| Compound | Space group | System | Functional | Result |
|---|---|---|---|---|
| LiNbO3-type MgTiO3 | R3c | +1% uniaxial strain along [11-20] | LDA | energy relative to the unstrained structure 0.817 meV atom⁻¹; uniaxial normal stress (compression negative) 2.645 GPa |
| CaF2 | Fm-3m | +2.25% shear strain between [110] and [001] | SCAN | energy relative to the unstrained structure 0.708 meV atom⁻¹; shear stress 0.736 GPa |